Simulation summary

Within r2SCAN+rVV10, the (011) surface of LiBO2 [Pnma] is found to have an ionisation energy of 6.48 eV. Within r²SCAN, the (100) surface plane of Ba1 La1 S4 Sc2 Se2 Tl1 [Cmmm, #65] is found to have an ionisation energy of 4.91 eV.